LaNi5Ge3 [#63] | DFT (PBEsol) | modulus of elasticity in shear 51 GPa | elastic modulus 138 GPa
vanadium pentoxide (V2O5) [#59] | HSE06 hybrid DFT | formation energy per atom -2.4 eV per atom; vs experimental value: formation enthalpy -373 kcal/mol (298 K)